Simulation summary

[vdW-DF-cx] tetragonal Y₂TiIrSi₂ (P4̄m2), on the lattice of Y2TiCoSi2: N(E) within ~0.2 eV of EF = 1.107 states/eV per atom
[WC] cubic VAg₃ (Pm3̄m): N(E) within ~0.2 eV of EF = 0.710 states/eV per atom, average band velocity magnitude at EF = 3.568 10⁵ m/s, spin polarization near EF = 34.26 %, highest spin moment of any atom = 2.745 μ_B
[N12] rhombohedral RhNi₃Ag₄ (R3m): N(E) within ~0.2 eV of EF = 1.107 states/eV per atom, spin polarization near EF = -24.17 %, highest spin moment of any atom = 0.491 μ_B
[PBEsol] tetragonal Ni₄Al (I4/m): N(E) within ~0.2 eV of EF = 1.377 states/eV per atom